DFT results

When the (112̄0) face of WVNb₂C₃ (space group R3m, No. 160) (7.7 Å film) is calculated with HSE06, the mean density of states in a window of roughly ±0.2 eV centred on E_F is 0.306 states/eV per atom. We ran r2SCAN+D4 on the (0001) surface of MgAg3Zn3 (space group P63/m) (9.0 Å film) and found that its mean density of states in a window of roughly ±0.2 eV centred on E_F is 0.381 states/eV per atom. We ran PBEsol on the (11-20) surface of MnPtGe (space group P-6m2) (8.5 Å film) and found that its mean density of states in a window of roughly ±0.2 eV centred on E_F is 0.582 states/eV per atom, its spin polarization around the Fermi energy is -12.64 % and its largest single-site spin moment (m_max) is 3.727 μ_B. When PtCuCaGe₂ (space group I4̄m2, No. 119) is calculated with rev-vdW-DF2, the mean density of states in a window of roughly ±0.2 eV centred on E_F is 0.456 states/eV per atom.